Simulation summary

1. Y2OIBr (space group C2/m): r2SCAN+D3(BJ) energy of mixing from Y2OBr2 and Y2OI2 in the C2/m structure -1.713 meV/atom